Simulation summary

Calculations on In3AsP2 [Cc] with HSE06 + spin-orbit coupling yield an intrinsic S at 600 K of -626 uV/K and an intrinsic S at 900 K of -393 uV/K.

With r²SCAN + spin-orbit coupling, we obtain for Sb2Te5 [C2/m] (remark: The undoped crystal's own electrons and holes change the coefficient by 10 μV/K or more up to 10¹⁹ per cm³ at 600 K and up to 10¹⁹ at 900 K, and the second set's often at heavier doping and lower temperature too. Those values, of which some even have their sign reversed, hang on the gap, and on giving electrons and holes the same relaxation time. r2SCAN usually makes a gap too narrow. HSE06 gives these bands a gap of 0.49 eV) an intrinsic S(300 K) along the σ_max axis of -228 uV/K, an intrinsic S(600 K) along the σ_max axis of -142 uV/K, an intrinsic S(900 K) along the σ_max axis of -105 uV/K, an intrinsic Seebeck coefficient along the second most conductive axis at 300 K of -79 uV/K, an intrinsic Seebeck coefficient along the second most conductive axis at 600 K of -62 uV/K and an intrinsic Seebeck coefficient along the second most conductive axis at 900 K of -71 uV/K.

With r²SCAN + spin-orbit coupling, we obtain for Au2BaSiSe3S [P1] (remark: The undoped crystal's own electrons and holes change the coefficient by 10 μV/K or more up to 10¹⁸ per cm³ at 900 K, and the second set's often at heavier doping and lower temperature too. Those values hang on the gap, and on giving electrons and holes the same relaxation time. r2SCAN usually makes a gap too narrow. HSE06 gives these bands a gap of 1.41 eV) an intrinsic S at 600 K of -200 uV/K and an intrinsic S at 900 K of -147 uV/K.

Calculations on osmium digermanide [C2/m] with r²SCAN + spin-orbit coupling (remark: The undoped crystal's own electrons and holes change the coefficient by 10 μV/K or more up to 10²⁰ per cm³ at 300 K, up to 10²⁰ at 600 K and up to 10²¹ at 900 K, and the second set's often at heavier doping and lower temperature too. Those values hang on the overlap, and on giving electrons and holes the same relaxation time. HSE06 gives these bands a gap of 0.22 eV) yield an intrinsic S at 300 K of 39 uV/K, an intrinsic S at 600 K of 46 uV/K and an intrinsic S at 900 K of 40 uV/K.